DFT-HSE06 run on RhGdSi (space group Pnma), (110) slab, 7.3-Å-thick slab finished: D(E) averaged from about 0.2 eV below to about 0.2 eV above EF = 0.444 states/eV per atom, spin polarisation in the vicinity of the Fermi level = 9.98 %, largest local spin magnetic moment μ_spin = 7.289 μB
DFT-r2SCAN run on Ag₂H₂F₅ (space group Immm), (010) slab, 4.8-Å-thick slab finished: D(E) averaged from about 0.2 eV below to about 0.2 eV above EF = 0.531 states/eV per atom
r²SCAN+SOC run on Ni3Sn-type AlLa₃, (0001) slab, 13.4-Å-thick slab (remark: doubtful) finished: D(E) averaged from about 0.2 eV below to about 0.2 eV above EF = 1.041 states/eV per atom
DFT-HSE06 run on Sn₂Au₃Pd₂ (space group C2/m), (100) slab, 4.6-Å-thick slab finished: D(E) averaged from about 0.2 eV below to about 0.2 eV above EF = 0.414 states/eV per atom
TM run on CuMg₅, (10-10) film, film thickness ca. 9 Å, Miller–Bravais indices {11-20} in the underlying hexagonal lattice finished: D(E) averaged from about 0.2 eV below to about 0.2 eV above EF = 0.442 states/eV per atom
DFT-HSE06 run on AlAg₅ (space group P-3m1), (10-10) slab, 10.0-Å-thick slab finished: D(E) averaged from about 0.2 eV below to about 0.2 eV above EF = 0.229 states/eV per atom
DFT-PBEsol run on Nb3As2P (space group Imm2), (010) surface, 5.1 Å film finished: D(E) averaged from about 0.2 eV below to about 0.2 eV above EF = 0.870 states/eV per atom
HSEsol run on ZnCu₂Mg₄ (space group R-3m), (0001) slab, 21.1-Å-thick slab finished: D(E) averaged from about 0.2 eV below to about 0.2 eV above EF = 0.290 states/eV per atom
DFT-PBEsol run on Y₅N (space group R-3m), (11-20) slab, 3.5-Å-thick slab finished: D(E) averaged from about 0.2 eV below to about 0.2 eV above EF = 1.741 states/eV per atom
DFT-r2SCAN run on CuHf₆Te₂, (10-10) film, slab thickness of about 13 Å, surface indexed in the ordered cell finished: D(E) averaged from about 0.2 eV below to about 0.2 eV above EF = 0.928 states/eV per atom
rev-vdW-DF2 run on YAg8 (space group I4/mmm) finished: D(E) averaged from about 0.2 eV below to about 0.2 eV above EF = 0.429 states/eV per atom
optB88-vdW run on D019 Ir₃W, (0001) slab, 8.8-Å-thick slab finished: D(E) averaged from about 0.2 eV below to about 0.2 eV above EF = 0.785 states/eV per atom
DFT-r2SCAN run on Mg2Y3Au3In (space group Amm2), (010) surface, 13.0 Å film finished: D(E) averaged from about 0.2 eV below to about 0.2 eV above EF = 0.838 states/eV per atom
DFT-PBEsol run on Pt₂Ti (space group Immm) finished: D(E) averaged from about 0.2 eV below to about 0.2 eV above EF = 0.642 states/eV per atom, average vF = 4.343 10⁵ m/s, VRH shear modulus G = 93.54 GPa, Hill-averaged Young's modulus = 248.8 GPa, ν (Hill average) = 0.330, longitudinal sound speed in the polycrystalline material = 4.767 km s⁻¹
DFT-HSE06 run on AlZn (space group P4/nmm), (100) slab, 7.0-Å-thick slab (remark: doubtful) finished: D(E) averaged from about 0.2 eV below to about 0.2 eV above EF = 0.360 states/eV per atom
DFT-PBEsol run on Al₅Ni (space group P-3m1), (11-20) slab, 7.0-Å-thick slab (remark: doubtful) finished: D(E) averaged from about 0.2 eV below to about 0.2 eV above EF = 0.422 states/eV per atom